Calculated properties

PBEsol run on Ni4B3 (Pnma) finished: E_form = -0.34 eV atom⁻¹; vs measured: formation enthalpy -179.1 kJ/mol, or -0.2652 eV/atom (orthorhombic, 298 K)
r2SCAN+rVV10 run on BaSrNi2O6 (P-6m2) finished: E_form = -2.00 eV atom⁻¹
r²SCAN run on CuGaAl2Si2O10 (Pca2_1) finished: E_form = -2.53 eV atom⁻¹
r²SCAN run on KCa6GdF16 (P-6m2) finished: E_form = -3.98 eV atom⁻¹
r2SCAN+rVV10 run on Ni2Cu2Zn3Ge (P4/mmm) finished: E_form = -0.15 eV atom⁻¹
r²SCAN run on CuZn2InO4 (P-3m1) finished: E_form = -1.49 eV atom⁻¹
r²SCAN run on La2Be2O5 (C2/c) finished: E_form = -3.37 eV atom⁻¹
r2SCAN+rVV10 run on Heusler Fe2TiSn (Fm-3m) finished: E_form = -0.15 eV atom⁻¹
r2SCAN+rVV10 run on MgCuGaSn3As6 (P3m1) finished: E_form = -0.08 eV atom⁻¹
r2SCAN+U run on InV3O8 (P1) finished: E_form = -2.25 eV atom⁻¹
r²SCAN run on TiNiCu (I4mm) finished: E_form = -0.31 eV atom⁻¹
r²SCAN run on Cs2PbS3 (C2/m) finished: E_form = -0.94 eV atom⁻¹
r2SCAN+U run on MnV2O7 (Pa-3) finished: E_form = -2.12 eV atom⁻¹
r²SCAN run on NaSc3Ga4Hf2N10 (P3m1) finished: E_form = -1.39 eV atom⁻¹
r2SCAN+rVV10 run on Si3O5S (C2/m) finished: E_form = -2.58 eV atom⁻¹
HSE06 run on AgBe2AlO4 (P-3m1) finished: E_form = -2.42 eV atom⁻¹
r²SCAN run on Zr3Pt2CuIn2Sb (Cm) finished: E_form = -0.84 eV atom⁻¹
HSE06 run on BaSr2Mg2Cu2P4 (P-3) finished: E_form = -0.98 eV atom⁻¹
r²SCAN run on HfZr3Fe6Al2 (R3m) finished: E_form = -0.30 eV atom⁻¹
r²SCAN run on CsTa16C8P4Se8 (P3m1) finished: E_form = -0.90 eV atom⁻¹
r2SCAN+rVV10 run on Be6HgH12 (R-3) finished: E_form = -0.05 eV atom⁻¹
r²SCAN run on Ni16CuSn4PTeSe (I4mm) finished: E_form = -0.21 eV atom⁻¹
r²SCAN run on ZrZn3 (Fm-3m) finished: E_form = -0.18 eV atom⁻¹
r2SCAN+U run on Cr2Ti2O7 (Pc) finished: E_form = -2.87 eV atom⁻¹
r2SCAN+rVV10 run on IrAsSe (Pca2_1) finished: E_form = -0.61 eV atom⁻¹
r²SCAN run on K2(NO2)(NO3) (P-1) finished: E_form = -1.02 eV atom⁻¹
r2SCAN+rVV10 run on MgBeB6 (Imma) finished: E_form = 0.05 eV atom⁻¹
HSEsol run on In32Sb2Te15S31 (P1) finished: E_form = -0.55 eV atom⁻¹
r2SCANh run on Ca7CuZn8O16 (P2_1) finished: E_form = -2.22 eV atom⁻¹
r2SCAN+rVV10 run on Na2(BH4)Br (I41/a) finished: E_form = -0.74 eV atom⁻¹
PBEsol run on Zr2SnO2 (I4/mmm) finished: E_form = -2.11 eV atom⁻¹
r²SCAN run on 2H-NbSe2, NSP calculation finished: E_form = -0.99 eV atom⁻¹